1. C1 N1 Zr3 (R3c): PBEsol energy of formation -1.15 eV/atom